formula	space group	functional	remark	energy of mixing from InSbTe3 and InSbSe3 in the R3m structure [meV/atom]
In2Sb2Se5Te	Pm	PBEsol+D3	doubtful: it includes the strain energy of another functional's geometry	18.75